rhombohedral TiBaO3, arsenic-for-oxygen substitution
functional: DD-RSH-CAM
nearest-neighbour As–O distance, charge state +7: 1.68 Å
As off-site displacement, q = +7: 1.13 Å

ferroelectric TaLiO3, arsenic at an interstitial site
functional: DD-RSH-CAM
remark: the guest may have taken a host atom's site
nearest-neighbour As–O distance, charge state +5: 1.80 Å

ordered inverse spinel SnZn2O4 in P4122, #91, arsenic-for-tin substitution
functional: DD-RSH-CAM
nearest-neighbour As–O distance, charge state +1: 1.81 Å
As off-site displacement, q = +1: 0.04 Å
nearest-neighbour As–O distance, charge state -1: 1.79 Å
As off-site displacement, q = -1: 0.22 Å

rhombohedral YOF in R-3m, #166, arsenic-for-fluorine substitution
functional: DFT (r2SCAN)
nearest-neighbour As–O distance, charge state +6: 1.84 Å
As off-site displacement, q = +6: 2.04 Å
As off-site displacement, q = +4: 2.19 Å
As off-site displacement, q = +2: 2.09 Å

rhombohedral ordered PbZr0.5Ti0.5O3 in R3m, #160, arsenic-for-oxygen substitution, at the 9b position, nearest neighbors 1 Zr, 1 Ti and 1 Pb, mean distance 2.19 Å
functional: DD-RSH-CAM
nearest-neighbour As–O distance, charge state +7: 1.68 Å
As off-site displacement, q = +7: 2.65 Å